DFT results

The reaction AsH3(g) → AsH2* + H* (dissociative adsorption) at the two atoms of one dimer (bare Ge and bare Ge) on clean Si(001)-(2×1) with the top three layers replaced by Ge (2.36 nm² cell) was studied in r2SCAN+rVV10, where its ZPE correction to the activation barrier, relative to the adsorbed state equals -0.09 eV, its zero-point vibrational energy (ZPVE) correction to the TS energy, relative to the separated reactants equals -0.03 eV, its zero-point energy correction to the adsorption energy before reaction equals 0.06 eV and its difference in zero-point energy between the product and the separated reactants (product minus reactants) equals 0.04 eV.

Within r2SCAN+rVV10, the reaction O-SiMe3* + SiH(NMe2)3 → O-SiH(NMe2)2* + SiMe3(NMe2) (inhibitor's displacement; following O-H* + SiMe3(NMe2) → O-SiMe3* + HNMe2; the grafted Si is bonded to one O of the surface) on α-cristobalite SiO2(101) with 4.9 single silanols per nm² (1.63 nm² cell) is found to have a ZPE correction to the activation barrier, relative to the adsorbed state of -0.04 eV, a zero-point vibrational energy (ZPVE) correction to the TS energy, relative to the separated reactants of -0.03 eV, a zero-point energy correction to the adsorption energy before reaction of 0.00 eV and a zero-point vibrational contribution to the energy of reaction, from isolated reactants to isolated products of 0.00 eV.